Computed values

CdZn2S2Te [P3m1], P_S (site 1 of 4), 1 in 12; PBE (remark: doubtful: it includes the strain energy of another functional's geometry); substitution energy: 1.42 eV
rutile SnO2 [P42/mnm], (101) surface, 10.8 Å film; r2SCAN+D3(BJ); calculated VBM–CBM gap: 1.34 eV [experiment: SnO2 (P42/mnm): band gap 3.5 eV (n-type electrode)]